Computed values

formula	space group	case	theory	remark	⁹¹Zr isotropic hyperfine coupling constant [MHz]
monoclinic zirconia	No. 14	Sr(Zr)-Si(Zr) pair, charge -1, spin 1/2, about C1 symmetry, nucleus: Zr with 7 O at 2.07 to 2.28 Å, 2.17 Å from the atom with the most spin	PBEsol on HSE06 geometries	this charge is never the stable one; the isotropic part is numerically unsure by about 3 MHz; the isotropic part lacks core polarization	6.60
ordered Hf0.5Zr0.5O2	No. 7	W(Hf)-Ga(Hf) pair, polar orthorhombic phase, Hf and Zr in alternate (001) planes, charge 0, spin 1/2, about C1 symmetry, nucleus: Zr with 7 O at 2.06 to 2.27 Å, 3.39 Å from the atom with the most spin	DD-PBE0 on HSE06 geometries	hardly checked against measurements for such a metal; the isotropic part is numerically unsure by about 3 MHz; the isotropic part lacks core polarization	-8.81